DFT results

| formula | functional | remark | result |
|---|---|---|---|
| Al/Co-terminated CoAl(110) with adsorbed CH$_3$CH(CH)NC(CH$_3$)NCH(CH$_3$)CH$_3$ | rev-vdW-DF2 | the program warned about an electronic state | shortest bond from adsorbate C to surface Co 1.91 Å; shortest bond from adsorbate C to surface Al 2.08 Å; shortest bond from adsorbate N to surface Al 1.97 Å; shortest bond from adsorbate N to surface Co 2.01 Å; longest C-C bond length within the adsorbate 1.55 Å; longest C-N bond length within the adsorbate 1.51 Å |
| CCHCO adsorbed on Co(0001) | rev-vdW-DF2 | - | shortest bond from adsorbate C to surface Co 1.85 Å; shortest bond from adsorbate O to surface Co 1.99 Å; longest C-C bond length within the adsorbate 1.45 Å; C-H bond length within the adsorbate 1.10 Å; C-O bond length within the adsorbate 1.29 Å |
| CH3NC(CH3)NCH2 adsorbed on Co/Si-terminated CoSi(100) | rev-vdW-DF2 | - | shortest bond from adsorbate C to surface Co 2.01 Å; shortest bond from adsorbate N to surface Si 1.79 Å; shortest bond from adsorbate N to surface Co 1.94 Å; longest C-N bond length within the adsorbate 1.47 Å; C-C bond length within the adsorbate 1.50 Å |